Calculated properties

- gaseous CoF(CO)2, name: dicarbonylfluorocobalt: CCSD(T)//ωB97X-D3(BJ) (remark: not checked against measurements; a large triples correction) first adiabatic ionization energy 8.49 eV
- gaseous SiCl(OSiMe3), name: chloro(trimethylsiloxo)silicon: ωB97M-V//ωB97X-D3(BJ) (remark: not checked against measurements) first adiabatic ionization energy 8.75 eV